DFT results

crystal; symmetry; system; functional; remark; result
the gas-phase reaction BMe2I → BMe2 + I; -; -; a collision-limit estimate on ωB97M(2)//PBE0-D3(BJ); not checked against measurements; "log₁₀ of the upper-bound high-pressure-limit rate coefficient in s⁻¹ at 200 °C -23.1; log₁₀ of the upper-bound high-pressure-limit rate coefficient in s⁻¹ at 300 °C -16.1; log₁₀ of the upper-bound high-pressure-limit rate coefficient in s⁻¹ at 400 °C -11.3"
CO loss from cyclo[C(CO)CHCHCHCH]* on Rh(211) to give cyclo[CCHCHCHCH]* and CO*; -; -; optB88-vdW//rev-vdW-DF2; the same calculation in rev-vdW-DF2 missed its lab check; "intrinsic activation energy of the surface step, from the adsorbed reactant 0.70 eV; transition-state energy relative to the gas-phase reactant -2.90 eV"
wet-etch reaction in which liquid water breaks the Si-Si bond of silicon modeled as a Si(SiH3)2F-SiH3 cluster; -; 3 further explicit waters, in pure water, associative path; ωB97M-V/SMD//B3LYP-D4; this method missed its lab check; "ΔG‡ component at 25 °C from the electronic energy in vacuum 120.5 kJ/mol; ΔΔG‡_solv (continuum model, 25 °C) -58.9 kJ/mol; ΔZPVE term in ΔG‡ (25 °C) -2.2 kJ/mol; finite-temperature enthalpy correction to the Gibbs free energy barrier (without ZPVE) at 25 °C -0.3 kJ/mol; −TΔS contribution to ΔG‡ at 25 °C 42.9 kJ/mol"
one K atom on free-standing graphene with a hexavacancy (one ring removed); -; where it lands; r2SCAN+rVV10; this method missed its lab check; distance from the sheet's mid-plane 0.99 Å
SiHF3* on the Si-terminated hexagonal MoSi2(10-11) surface; -; -; RPBE//rev-vdW-DF2; the same calculation in rev-vdW-DF2 missed its lab check; "binding energy to the surface (negative if bound) 0.07 eV; ΔE_form with HF, SiH4 and H2 gases as the energy reference -3.45 eV"
clean ruthenium (0001) surface; -; "bis(ethylcyclopentadienyl)ruthenium adsorbed on a full inhibitor layer of ethanol (bound by EtOH → C2H5O* + ½ H2; 5.7 per nm²), 1.57 nm² cell"; optB88-vdW//r2SCAN+rVV10; not checked against measurements; adsorption energy of the intact molecule, negative when bound -0.86 eV
InGaZnO4; P2/m; Se on O's site, Ga and Zn ordered in rows, charge 0, on the O site with 1 Ga at 1.94 Å and 3 In at 2.21 to 2.23 Å, atom: Ga with 4 O at 1.90 to 1.93 Å and 1 Se at 2.30 Å, 2.3 Å from the defect; r2SCAN ΔSCF; such values missed their lab check, which had only other elements; "ΔEB(Ga 2p) relative to the perfect crystal 0.07 eV; Ga 2p initial-state CLS vs. defect-free bulk 0.33 eV; core-hole screening component of the gallium 2p XPS chemical shift vs. the defect-free crystal -0.26 eV"
the gas-phase reaction InF3(PMe3) → InF3 + PMe3; -; -; a collision-limit estimate on ωB97M-V//PBE0-D3(BJ); not checked against measurements; "log₁₀ of the upper-bound high-pressure-limit rate coefficient in s⁻¹ at 200 °C 0.2; log₁₀ of the upper-bound high-pressure-limit rate coefficient in s⁻¹ at 300 °C 3.2; log₁₀ of the upper-bound high-pressure-limit rate coefficient in s⁻¹ at 400 °C 5.3"
cubic SiC (3C, F-43m) doped with 4.5×10²⁰ cm⁻³ As (0.926% of the Si sites); -; periodic array of neutral dopants, at the undoped r2SCAN lattice, no spin-orbit coupling; TASK on r2SCAN geometries; the same calculation in HSE06 missed its lab check; calculated energy gap change due to doping, between the band edges of host character -0.017 eV
Rh2Si(111); Pnma; outer planes as cut: Rh/Si/Si/Rh at depths of 0.0/0.1/0.3/0.9 Å, axes: 5.5 × 3.9 × 7.4 Å; optB88-vdW//rev-vdW-DF2; not checked against measurements; work function φ 5.11 eV
t-HfO2:Ba (P42/nmc) with 3.12% Ba on the cation sublattice and 1.56% charge-compensating V_O on the O sublattice; -; clamped to the polar phase's (111) plane at -1% biaxial strain, in its own lowest orientation, one quasi-random Hf31BaO63 cell; r2SCAN; "not checked against measurements; the tetragonal cell is distorted, and is tetragonal only on average"; direction-averaged optical permittivity 4.73
a-Al2O3-coated a-Si3N4; -; "Si atom (bonded to 4 N at 1.71 to 1.77 Å; 1.3 Å into the amorphous Si3N4 from the interface) in a stack"; r2SCAN ΔSCF on HSE06 geometries; "atoms' shifts narrowly missed their lab check; one small model of the interface; the frozen core made Si's shifts 12% too large in test molecules"; Si 2p core-electron binding energy shift (ΔCEBE), with the a-Si3N4 interior average set to zero -0.05 eV
gas-phase reaction SiCl3OH → SiCl3O + H; -; -; RPBE//PBE0-D3(BJ); not checked against measurements; ΔH_298K of reaction 471.4 kJ/mol
non-defect O atom near the interface of a-InGaZnO4 with an a-SiO2 overlayer (interface model 2); -; 1.7 Å into the amorphous SiO2 from interface 1, total charge +1, reaction: O-H → H on another O, sought towards the channel's middle; HISS; "one path at one site in one model; not checked against measurements"; reverse reaction barrier 1.30 eV
the transition state of the gas-phase ligand exchange SiHCl3 + Al(N(CH3)2)3 → SiCl3N(CH3)2 + AlH(N(CH3)2)2; -; singlet path; ωB97X-D3(BJ); -; "interatomic distance R(Al-H) of the incipient bond 2.11 Å; Mayer bond order between the bond-forming Al and H atoms 0.16"
SiI3CH2CHCH2* dissociation to CH2CHCH2* + SiI3* on NiSi2(111)-Si; -; -; RPBE//rev-vdW-DF2; only an estimate, as no saddle converged; transition-state energy relative to the gas-phase reactant 1.07 eV